Task: estimate the RPBE+D4 result for Ru(0001) under a methylated silica monolayer that faces it with 4 metal-bound oxygens per Si8O12 cell (a model of a low-k dielectric) (remark: not checked against measurements; an idealized interface; its dispersion energy is unsure).
Answer: energy gained as the hydroxylated monolayer bonds to the metal and releases H2 (positive if favorable) 0.620 J/m²